Task: estimate the r²SCAN result for tetragonal TiMgLi2O4 in No. 119.
Answer: formation energy -2.9 eV/atom

Task: estimate the r²SCAN result for monoclinic MoHg2O4 in No. 15.
Answer: formation energy -1.4 eV/atom

Q: What does r²SCAN give for cubic Rh7Mg4P6 in No. 229?
A: The formation energy is -0.8 eV/atom.

Q: What does r2SCAN+rVV10 give for cubic NaPF6 in No. 225?
A: The formation energy is -3.0 eV/atom.